Calculated properties

When Fe₃Mn₅ (R32) is calculated with r²SCAN (remark: doubtful: the cell and its end members may not have kept one structure), the mixing energy relative to Mn and Fe in the Pm3̄n structure is -237.2 meV/atom.